Al2GaScN4 (space group No. 160), biaxially strained by +2.25% in the (0001) plane, cell otherwise fixed | SOGGA | calculated band gap: 2.4 eV
CaMg3Se4 (space group Cm) | GW (G0W0 from r2SCAN) | calculated band gap: 4.3 eV
Ag4SrP2 (space group No. 166) | HISS (remark: doubtful) | calculated band gap: 0.2 eV
Pd2InCa (space group No. 123) | PBEsol | calculated band gap: 0.0 eV
Sc7YSr4O16 (space group No. 6), at 8 GPa | B1WC | calculated band gap: 4.9 eV
Al3InN4 (space group No. 160) | GW (G0W0 from PBEsol) | calculated band gap: 2.2 eV
δ-SnAu (space group No. 194), uniaxial strain ε = +0.5% along [11-20] | HSE06 | calculated band gap: 0.0 eV; vs experiment: unstrained SnAu (B8_1, P63/mmc): band gap 0 eV (a metal, no gap)
Tl2Ca2SrAs4 (space group No. 12), in the SrCa2In2As4 lattice | HSE06 | calculated band gap: 0.4 eV
CuPd4La (space group No. 65) | HSE12s+SOC | calculated band gap: 0.0 eV
TlAgI2 (space group No. 140), at 1 GPa | PBEsol | calculated band gap: 1.1 eV
VAlO4 (space group No. 13), at 3 GPa | RS-DDH | calculated band gap: 2.9 eV
In2GaP3 (space group P3m1) | HSE06 | calculated band gap: 1.4 eV
CoSb2-type IrN2, uniaxially strained by +2.4% along [010], zero transverse strain | GLLB-SC | calculated band gap: 0.7 eV
Cu9Au2Pd (space group No. 164) | HSE06 | calculated band gap: 0.0 eV
CaAuAl (space group P4/nmm) | OFR2 | calculated band gap: 0.0 eV
AuRhLa2 (space group No. 38) | HSE06 | calculated band gap: 0.0 eV